Calculated properties

Q: What does r²SCAN, for the best-conducting or the mean polarisation give for monoclinic Zr₂Sc₃MgN₆ (space group C2/m)?
A: The lowest plasmon excitation energy (polarization-averaged or polarized along the best-conducting direction) is 1.50 eV.